compound & symmetry & system & theory & remark & result \\
\hline
amorphous 2:3:1 indium-gallium-zinc oxide & - & O atom (bonded to 3 Ga; 3.76 Å from the defect) at an O vacancy holding two H (charge 0; as two H on metals; the missing O was bonded to 1 In and 2 Ga; nearest metals Ga at 1.8 Å, In at 2.1 Å, Ga at 2.5 Å, Zn at 3.3 Å and Ga at 3.4 Å) & r2SCAN meta-GGA & such values missed their lab check; a learned potential made the glass & electric quadrupole coupling constant C_Q of the O-17 nucleus 4.83 MHz; electric-field-gradient (EFG) asymmetry η 0.35 \\
dissociative ionization of gaseous Ge(SiCl$_{3}$)Cl$_{3}$ into Ge(SiCl$_{3}$)Cl$_{2}$ + Cl⁺ + 2 e⁻ by electron impact & - & - & r2SCAN-D4//ωB97X-D3(BJ) & not checked against measurements & E$_{th}$ (thermochemical, 0 K) 16.78 eV \\
diamond cubic Si & Fd-3m, no. 227 & complex of a native Si interstitial and a substitutional In impurity, charge 0, spin 1/2, about Cs symmetry, nucleus: Si with 6 Si at 2.46 to 2.80 Å and 1 In at 2.52 Å, part of the defect and with the most spin & DD-PBE0 on HSE06 geometries & probably depends on the cell's size & local spin population from Voronoi analysis 0.137 electrons \\
gaseous La(tBu)Cl2 & - & name: (tert-butyl)dichlorolanthanum & ωB97M-V//ωB97X-D3(BJ) & - & La 6s weight in the excess-electron MO of the relaxed anion 40 %; La 5d weight in the excess-electron MO of the relaxed anion 39 %; share of the attached electron's orbital in the relaxed anion not accounted for by the isolated atoms' occupied shells 18 %; RMS radius of the excess-electron orbital in the relaxed anion 2.6 Å \\
an antiparallel bilayer of SnS2 on ZrS2 midway between AbC AcB and AbC BaC stacking & - & sites lettered from the bottom, anions in capitals, strained to a common lattice & optB86b-vdW & not checked against measurements & electrostatic potential offset between vacuum plateaus (top minus bottom) 17.2 mV \\
[Ti(C$_{4}$H$_{3}$O$_{6}$)(OH)$_{3}$(H$_{2}$O)]2- in aqueous media & - & octahedral, singlet, ligand bound by 1 alcohol O and 1 carboxyl O, protonated at alcohol O; ligand, in any protonation state: L-tartrate & B3LYP-D4/C-PCM with 12 explicit outer waters & - & mean bond length from Ti to the ligand's alcohol O 1.926 Å; d$_{av}$(Ti–O_carboxyl) 2.105 Å; mean titanium–oxygen distance for coordinated OH⁻ 1.876 Å; mean Ti–O(water) bond distance 2.325 Å; number of hydrogen bonds donated to outer-sphere water molecules 4; H-bond count with outer waters (solute as acceptor) 10 \\
MoSi$_{2}$ & I4/mmm, no. 139 & free-standing [100] nanowire (d = 1.65 nm), 51 atoms per unit cell, composition Mo$_{17}$Si$_{34}$ & RPBE on rescaled r2SCAN geometries & this method missed its lab check on elements' work functions & workfunction ϕ 4.39 eV \\
the aqueous cleavage of the Si-N bond of Si(NHSiH3)2(OH)-NHSiH3 (a cluster model of silicon nitride) by HF with H3O⁺ & - & 3 further explicit waters, etchant at 1 mol/L, its parts already together, associative path & ωB97M-V/SMD//B3LYP-D4 & this method missed its lab check & relative Gibbs energy of the pre-reactive complex (25 °C, separated reactants as zero) 8.6 kJ mol⁻¹; relative Gibbs free energy of TS1 (Si-F bond forming and 2 H transfers, 25 °C, separated reactants set to zero) 28.3 kJ mol⁻¹; relative free energy ΔG of the adduct IM1 at 25 °C (separated reactants taken as zero) -18.5 kJ mol⁻¹; ΔG of TS2 vs. separated reactants (H transfer, 25 °C) -17.0 kJ mol⁻¹; relative free energy at 25 °C of the adduct formed as the second intermediate, with the sum of the isolated reactants set to zero -35.6 kJ mol⁻¹; Gibbs free energy of TS3 (Si-N bond cleavage) relative to the separated reactants at 25 °C -13.2 kJ mol⁻¹ \\
gaseous SnCl(NMe2) & - & name: chloro(dimethylamido)tin & ωB97X-D3(BJ) & - & E$_{ZPE}$ 2.273 eV \\
hydrolysis of the Si-H bond of SiH(GeH$_{3}$)F-H (SiGe cluster model) in water & - & 3 additional explicit water molecules, pure water, associative mechanism & r2SCAN-D4/SMD//B3LYP-D4 & this method missed its lab check & ΔG‡ at 25 °C (maximum rise in G from the reactants or any prior minimum) 53.0 kJ mol⁻¹; per-bond log10 TST rate (rate in s⁻¹) in water alone at T = 25 °C 3.5 \\
Ru_i in amorphous Al$_{3}$O$_{3}$N & - & total charge +3, E$_{F}$ halfway between the band edges, sample mean over cells with the metal at each cell's lowest-energy site & r2SCAN+rVV10 on r2SCAN geometries & not checked against measurements; a learned potential made the glass & solution energy relative to bulk Ru 4.90 eV; incorporation energy relative to an isolated Ru atom -1.77 eV \\
clean (110) facet of Mo & - & reaction EtSH → SEt* + H* (by S-H scission; EtSH = ethanethiol), surface cell area 1.12 nm² & RPBE//r2SCAN+rVV10 & r2SCAN+rVV10 missed its lab check on barriers & E$_{a}$ from the adsorbed state 0.20 eV; ΔE‡ relative to the separated reactants -0.68 eV \\
β-Si$_{3}$N$_{4}$ & P6$_{3}$/m, no. 176 & complex of O in an interstitial position and a B substitutional on Si, q = -1 & r2SCAN meta-GGA & such values missed their lab check & defect-induced change in the 2p binding energy of one silicon atom 3.7 Å from the center of the defect (initial-state model, relative to the perfect crystal) -0.62 eV; defect-induced change in the 2p binding energy of one silicon atom 3.8 Å from the center of the defect (initial-state model, relative to the perfect crystal) -0.50 eV; defect-induced change in the 1s binding energy of one nitrogen atom 3.9 Å from the center of the defect (initial-state model, relative to the perfect crystal) -0.37 eV \\
an isolated pair of neutral Xe and Cs atoms & - & lowest electronic state found, spin-unrestricted & scalar-relativistic r2SCAN & - & ⟨S^2⟩ at 0.35 Å separation 3.76; ⟨S^2⟩ at 0.4 Å separation 0.75; ⟨S^2⟩ at 0.45 Å separation 0.75; ⟨S^2⟩ at 0.5 Å separation 0.75; ⟨S^2⟩ at 0.6 Å separation 3.76; ⟨S^2⟩ at 0.7 Å separation 0.75 \\
wurtzite AlN with Mg on 16.7% of the cation sites and Zr on 16.7% of the cation sites & - & (0001) film at +1% biaxial strain, one quasi-random Al32Mg8Zr8N48 cell & HSE06 on r2SCAN+rVV10 geometries & this method missed its lab check & calculated bandgap energy (counting any defect levels) 3.1 eV \\
zinc-blende SiGe & F-43m, no. 216 & complex of H in an interstitial position and F in an interstitial position, an ordered alloy, charge 0, C3v symmetry, atom: the defect's H, with 1 Ge and 1 Si as neighbours & r2SCAN meta-GGA & - & ∠Ge–H–Si 180 ° \\
amorphous 10:1:1 indium-gallium-zinc oxide & - & In atom (bonded to 5 O; 3.13 Å from the defect) at an O vacancy (charge 0; the missing O was bonded to 2 In and 1 Ga; nearest metals Ga at 1.8 Å, In at 2.1 Å, In at 2.6 Å, In at 3.1 Å and In at 3.2 Å) & r2SCAN meta-GGA & such values missed their lab check, which had only other elements; a learned potential made the glass; it may ionize in a larger cell & ¹¹⁵In C_Q -91 MHz; electric-field-gradient (EFG) asymmetry η 0.87 \\
lanthanum substituted on the hafnium site at the 180° domain wall on (100) in ferroelectric Pca2_1 HfO$_{2}$ & - & defect of charge -1 at (0.5, 0, 0.5) in paraelectric parent coordinates, one per 51 Å² of wall, tetragonal pattern unreversed, polar layers unshifted, oxygen staying within its cation tetrahedron as the wall advances & LDA on r2SCAN+rVV10 geometries & not checked against measurements; depends on the cell's width & DW migration barrier, defect-free, same wall area 0.316 eV \\
low-density non-crystalline InGaZnO$_{4}$ (mass density 5.24 g/cm³) & - & Zn atom (bonded to 4 O; 3.40 Å from the defect) at an O vacancy (charge +2; the missing O was bonded to 1 In, 1 Ga and 1 Zn; nearest metals In at 2.6 Å, Zn at 2.9 Å and Zn at 3.4 Å) & r2SCAN meta-GGA & not checked against measurements; a learned potential made the glass; includes a lasting rearrangement of the glass; without the cell's charged background, about 0.2 eV higher per unit of positive charge; with the core hole its sign may differ & ΔE$_{B}$(Zn 1s, initial state) with respect to the pristine-film Zn average 0.12 eV; defect-induced initial-state shift in the Zn 1s binding energy of the same atom 0.21 eV \\
bare Ru(10-10) & - & reaction SiMe3(NMe2) → C5H14NSi* + H* (by C-H scission; SiMe3(NMe2) = (dimethylamino)trimethylsilane), 0.92 nm² cell, gas at 10 Pa & transition-state theory on r2SCAN+rVV10 & this method missed its lab check on sticking probabilities; r2SCAN+rVV10's magnetism here may be an artefact & Arrhenius activation energy referenced to the adsorbed state at 250 °C 0.29 eV; log10 of the pre-exponential factor for the reaction from the adsorbed state in s⁻¹ at 250 °C 12.7; log k (base 10, k in s⁻¹) for the surface reaction from the adsorbed state at 250 °C 9.9; log10(k_−1/s⁻¹) for the reverse step at 250 °C 4.3; decadic logarithm of the reaction probability per incident molecule at 250 °C 0.0 \\
gaseous Al(MeCp)Cl2 & - & 10 Pa in 100 Pa of N2 & unimolecular rate theory on ωB97M(2)//PBE0-D3(BJ) & the same calculation in ωB97M-V missed its lab check on main-group rates & log10 of an upper bound on the total one-step unimolecular decomposition rate in s⁻¹ at 100 °C -17.7; log10 of an upper bound on the total one-step unimolecular decomposition rate in s⁻¹ at 200 °C -11.2; log10 of an upper bound on the total one-step unimolecular decomposition rate in s⁻¹ at 300 °C -7.0; log10 of an upper bound on the total one-step unimolecular decomposition rate in s⁻¹ at 400 °C -4.0; minimum possible temperature for the overall single-step unimolecular decomposition rate to reach 0.01 s⁻¹ 485 °C \\
the gas-phase reaction Sr(iPrCp)2 → Sr(iPrCp) + iPrCp & - & - & a collision-limit estimate on CCSD(T)//PBE0-D3(BJ) & not checked against measurements & log10 of an upper bound on the high-pressure rate constant in s⁻¹ at 200 °C -21.2; log10 of an upper bound on the high-pressure rate constant in s⁻¹ at 300 °C -13.9; log10 of an upper bound on the high-pressure rate constant in s⁻¹ at 400 °C -8.7 \\
monoclinic (P21/c) HfO2 with Si on 6.25% of the cation sites and Ce on 6.25% of the cation sites & - & stress-free, one quasi-random Hf28Si2Ce2O64 cell & r2SCAN+rVV10 & not checked against measurements & tr(ε$_{∞}$)/3 4.60 \\
bare (-111) surface of monoclinic HfO$_{2}$ & - & 1.31 nm² supercell & HSE06//r2SCAN+rVV10 & - & valence-band maximum (VBM) of the upper half-slab on the absolute vacuum scale -7.53 eV; CBM of the slab's upper half vs. vacuum -1.91 eV \\